formula & symmetry & system & theory & result \\
\hline
CCdHfZr & Amm2 & - & r²SCAN & DOS near EF (about ±0.2 eV) 0.334 states/eV per atom \\
AuCuIn₆Pd₈ & I4/mmm & ε_[100] = -1%, uniaxial & r²SCAN & DOS near EF (about ±0.4 eV) 0.324 states/eV per atom; strain energy Es 0.312 meV per atom; tension-positive uniaxial stress -0.754 GPa \\
wolframite-type manganese(II) molybdate & P2/c & biaxially strained by -2.25% in the (001) plane & MACE-MPA-0 (machine-learned potential) & strain energy Es 7.441 meV per atom; average in-plane stress (σxx + σyy)/2 (tensile > 0) -4.547 GPa \\
Mn₃Si₂ & R3̄m & - & PBEsol & ΔEf -0.31 eV per atom \\